When ilmenite MgTiO3 is calculated with r²SCAN, the Ti quadrupolar coupling constant C_Q (absolute value) is 17.8 MHz, the highest-frequency Ti NQR line is 3.82 MHz, the V_zz(O) is -1.89 ×10²¹ V/m², the asymmetry parameter of the electric field gradient at O is 0.68, the O quadrupolar coupling constant C_Q (absolute value) is 1.17 MHz and the highest-frequency O NQR line is 0.326 MHz. We ran r2SCAN+rVV10 on CsKAgBr3 (P21/m) and found that its K quadrupolar coupling constant C_Q (absolute value) is 0.493 MHz, its highest-frequency K NQR line is 0.250 MHz, its V_zz(Ag) is -2.33 ×10²¹ V/m² and its asymmetry parameter of the electric field gradient at Ag is 0.05. We ran r2SCAN+rVV10 on monoclinic manganese chromium telluride MnCrTe4 (P2/m) and found that its Cr quadrupolar coupling constant C_Q (absolute value) is 1.65 MHz and its highest-frequency Cr NQR line is 0.827 MHz. We ran r²SCAN on tetragonal zirconium cobalt silicide ZrCo2Si2 (I4/mmm) and found that its Co quadrupolar coupling constant C_Q (absolute value) is 8.39 MHz, its highest-frequency Co NQR line is 1.80 MHz, its V_zz(Si) is 1.29 ×10²¹ V/m² and its asymmetry parameter of the electric field gradient at Si is 0.00. We ran r²SCAN on monoclinic SrMg3Al intermetallic (P21/m) and found that its Al quadrupolar coupling constant C_Q (absolute value) is 3.01 MHz and its highest-frequency Al NQR line is 0.812 MHz. We ran r2SCAN+rVV10 on triclinic C28H12F4I2N2 (P-1) and found that its I quadrupolar coupling constant C_Q (absolute value) is 2195 MHz and its highest-frequency I NQR line is 658 MHz. When orthorhombic lithium calcium bismuth hydride LiCa3Bi2H (Pnma) is calculated with r2SCAN+rVV10, the H quadrupolar coupling constant C_Q (absolute value) is 0.0029 MHz and the highest-frequency H NQR line is 0.0028 MHz. We ran r²SCAN on La2ScNiIr2Sn3 (Amm2) and found that its Sc quadrupolar coupling constant C_Q (absolute value) is 15.3 MHz, its highest-frequency Sc NQR line is 2.97 MHz, its V_zz(Ni) is 3.11 ×10²¹ V/m², its asymmetry parameter of the electric field gradient at Ni is 0.24, its Ni quadrupolar coupling constant C_Q (absolute value) is 12.2 MHz and its highest-frequency Ni NQR line is 6.16 MHz. We ran r²SCAN on Na2Mn2VSe6 (C2/m) and found that its Mn quadrupolar coupling constant C_Q (absolute value) is 6.64 MHz, its highest-frequency Mn NQR line is 1.94 MHz, its V_zz(V) is -2.11 ×10²¹ V/m², its asymmetry parameter of the electric field gradient at V is 0.82, its V quadrupolar coupling constant C_Q (absolute value) is 2.65 MHz and its highest-frequency V NQR line is 0.528 MHz. We ran r²SCAN on orthorhombic NbGa intermetallic (Cmcm) and found that its Ga quadrupolar coupling constant C_Q (absolute value) is 2.76 MHz and its highest-frequency Ga NQR line is 1.44 MHz. When orthorhombic rubidium lutetium mercury telluride RbLuHgTe3 (Cmcm) is calculated with r2SCAN+rVV10, the Lu quadrupolar coupling constant C_Q (absolute value) is 955 MHz and the highest-frequency Lu NQR line is 204 MHz. We ran r²SCAN on tetragonal lithium molybdenum nitride Li6MoN4 (P42/nmc) and found that its N quadrupolar coupling constant C_Q (absolute value) is 0.646 MHz and its highest-frequency N NQR line is 0.632 MHz. We ran r²SCAN on rhombohedral barium palladium bismuth arsenide Ba2Pd6BiAs (R-3m) and found that its Bi quadrupolar coupling constant C_Q (absolute value) is 206 MHz, its highest-frequency Bi NQR line is 34.3 MHz, its V_zz(As) is 6.51 ×10²¹ V/m², its asymmetry parameter of the electric field gradient at As is 0.00, its As quadrupolar coupling constant C_Q (absolute value) is 49.0 MHz and its highest-frequency As NQR line is 24.5 MHz. When tetragonal barium calcium cobalt nitride BaCa4Co2N4 (P4/ncc) is calculated with r²SCAN, the Ca quadrupolar coupling constant C_Q (absolute value) is 3.43 MHz, the highest-frequency Ca NQR line is 0.695 MHz, the V_zz(Co) is -4.13 ×10²¹ V/m², the asymmetry parameter of the electric field gradient at Co is 0.61, the Co quadrupolar coupling constant C_Q (absolute value) is 42.0 MHz and the highest-frequency Co NQR line is 8.65 MHz. When CuAu-ordered Ga2AsP (P-4m2) is calculated with r²SCAN, the As quadrupolar coupling constant C_Q (absolute value) is 9.40 MHz, the highest-frequency As NQR line is 4.70 MHz, the V_zz(P) is -0.53 ×10²¹ V/m² and the asymmetry parameter of the electric field gradient at P is 0.00. We ran r²SCAN on NdCoH6 (R-3m) and found that its H quadrupolar coupling constant C_Q (absolute value) is 0.075 MHz and its highest-frequency H NQR line is 0.063 MHz. When monoclinic TiNbCu intermetallic (P21/m) is calculated with r²SCAN, the Nb quadrupolar coupling constant C_Q (absolute value) is 69.2 MHz, the highest-frequency Nb NQR line is 11.5 MHz, the V_zz(Cu) is 2.78 ×10²¹ V/m², the asymmetry parameter of the electric field gradient at Cu is 0.41, the Cu quadrupolar coupling constant C_Q (absolute value) is 14.8 MHz and the highest-frequency Cu NQR line is 7.60 MHz. We ran r2SCAN+rVV10 on SrCuSb (P-6m2) and found that its Cu quadrupolar coupling constant C_Q (absolute value) is 44.7 MHz, its highest-frequency Cu NQR line is 22.4 MHz, its V_zz(Sb) is -6.14 ×10²¹ V/m², its asymmetry parameter of the electric field gradient at Sb is 0.00, its Sb quadrupolar coupling constant C_Q (absolute value) is 80.6 MHz and its highest-frequency Sb NQR line is 24.2 MHz. When orthorhombic NiCu2Au intermetallic (Pmmm) is calculated with r²SCAN, the Cu quadrupolar coupling constant C_Q (absolute value) is 1.91 MHz and the highest-frequency Cu NQR line is 0.955 MHz. When monoclinic cesium rubidium cadmium bromide CsRbCdBr4 (P21/m) is calculated with r2SCAN+rVV10, the Rb quadrupolar coupling constant C_Q (absolute value) is 10.2 MHz, the highest-frequency Rb NQR line is 5.18 MHz, the V_zz(Cd) is -2.31 ×10²¹ V/m² and the asymmetry parameter of the electric field gradient at Cd is 0.45. When MgMn3Ru3As4 (P-6m2) is calculated with r²SCAN, the Mn quadrupolar coupling constant C_Q (absolute value) is 28.6 MHz, the highest-frequency Mn NQR line is 8.53 MHz, the V_zz(Ru) is 4.77 ×10²¹ V/m², the asymmetry parameter of the electric field gradient at Ru is 0.95, the Ru quadrupolar coupling constant C_Q (absolute value) is 53.1 MHz and the highest-frequency Ru NQR line is 14.2 MHz. When trigonal cesium sodium thorium bromide CsNaThBr6 (P-31c) is calculated with r2SCAN+rVV10, the Na quadrupolar coupling constant C_Q (absolute value) is 0.042 MHz, the highest-frequency Na NQR line is 0.021 MHz, the V_zz(Th) is -4.91 ×10²¹ V/m², the asymmetry parameter of the electric field gradient at Th is 0.00, the Th quadrupolar coupling constant C_Q (absolute value) is 369 MHz and the highest-frequency Th NQR line is 111 MHz. We ran r²SCAN on monoclinic potassium actinium tantalum oxide KAc2TaO6 (C2/m) and found that its Ta quadrupolar coupling constant C_Q (absolute value) is 1764 MHz and its highest-frequency Ta NQR line is 378 MHz. We ran r²SCAN on rhombohedral Sc2MgCo9 intermetallic (R-3m) and found that its Mg quadrupolar coupling constant C_Q (absolute value) is 5.68 MHz and its highest-frequency Mg NQR line is 1.70 MHz.